{"compound": "CaLa2IrO6", "space_group": "R-3, No. 148", "method": "DFT-r2SCAN", "atomic volume [Å^3/atom]": 13.8}
{"compound": "Sr2RhCu2", "space_group": "Immm, No. 71", "method": "DFT-r2SCAN", "ΔH_f [eV/atom]": -0.14}
{"compound": "NbMoSn2", "space_group": "Pmma, No. 51", "method": "DFT-r2SCAN", "ΔH_f [eV/atom]": 0.00}
{"compound": "NbSeO4", "space_group": "P-1, No. 2", "method": "r2SCAN+rVV10", "atomic volume [Å^3/atom]": 14.9}
{"compound": "CsFeSe2", "space_group": "C2/c, No. 15", "system": "(10-1) slab", "method": "r2SCAN+rVV10", "surface energy [J m-2]": 0.40}
{"compound": "Ag2Mn4GeTe3", "space_group": "P-4m2, No. 115", "method": "r2SCAN+rVV10", "compression modulus [GPa]": 43}
{"compound": "CuTiTaO5", "space_group": "P21, No. 4", "system": "ion: Cu, by: vacancy, directions: 1", "method": "r2SCAN (on a learned potential's structures, which DFT didn't relax again where its forces were small, with any size correction from that potential's own relaxations)", "diffusion barrier of copper vacancies along the easiest route [eV]": 0.51}
{"compound": "CuGaO", "space_group": "C2/m, No. 12", "method": "DFT-r2SCAN", "ΔH_f [eV/atom]": -1.13}
{"compound": "Sr3LaWN5", "space_group": "P-1, No. 2", "method": "DFT-r2SCAN", "ΔH_f [eV/atom]": -1.18}
{"compound": "Bi2IrSe5", "space_group": "P-1, No. 2", "method": "r2SCAN+rVV10", "crystallographic density D_x [g/cc]": 7.75, "decomposition energy ΔE_d (compound minus competing phases) [meV atom⁻¹]": 57, "atomisation energy per atom [eV/atom]": 3.65}
{"compound": "Na15CaIn4O9F11", "space_group": "Pm", "method": "DFT-r2SCAN", "atomic volume [Å^3/atom]": 12.3}
{"compound": "CaCrO3", "space_group": "Pnma, No. 62", "method": "r2SCAN+U", "atomic volume [Å^3/atom]": 10.5}